Calculated properties

SevenNet-0 (machine-learned potential) run on MoPd8 (I4/mmm, tetragonal) finished: volume = 15.4 Å³ per atom